First-principles data

| Formula | Space group | Theory | Result | experimental value |
|---|---|---|---|---|
| hexagonal WSc2Te5 | P6_3/mmc | r²SCAN+rVV10 | density 6.82 g/cm^3; decomposition energy ΔEd (compound minus competing phases) 163 meV atom⁻¹; cohesive energy 4.45 eV/atom; N(EF) 0.06 per eV per atom | - |
| orthorhombic ScFeO3 | Pnma | DFT-r2SCAN | modulus of rigidity (G) 88 GPa; Young's modulus of elasticity 230 GPa | - |
| Ga3VO6 | P-1 | r²SCAN+U | maximum on-site magnetic moment 1.50 μB; magnetization 0.00 T; FM stabilisation energy against the most favourable competing order -18 meV per magnetic atom | - |
| SrCuO2 | Cmcm | r²SCAN+U | density 5.33 g/cm^3; decomposition energy ΔEd (compound minus competing phases) -8 meV atom⁻¹ | density = 5.32 g/cm³ (single crystal, X-ray density) |
| orthorhombic Ta3ZrB6 | Amm2 | DFT-r2SCAN | density 11.30 g/cm^3; decomposition energy ΔEd (compound minus competing phases) 16 meV atom⁻¹; cohesive energy 7.52 eV/atom; N(EF) 0.23 per eV per atom | - |
| ZnIn2P2Te | Imm2 | r²SCAN+rVV10 | formation enthalpy -0.41 eV/atom | - |
| monoclinic ScY3P4 | C2/m | DFT-r2SCAN | density 4.13 g/cm^3; decomposition energy ΔEd (compound minus competing phases) 21 meV atom⁻¹; cohesive energy 5.55 eV/atom; N(EF) 0.08 per eV per atom | - |
| Ca3In2 | P4132 | a learned potential, on a structure that the potential relaxed and DFT didn't | mean atomic volume of the structure optimised with a machine-learned potential and not with DFT 29.64 Å^3/atom; MLIP formation energy (MLIP-relaxed structure, no DFT relaxation) -0.342 eV/atom; machine-learned force field energy above the hull of competing phases (MLFF-optimised geometry, not optimised by DFT) 90 meV atom⁻¹ | - |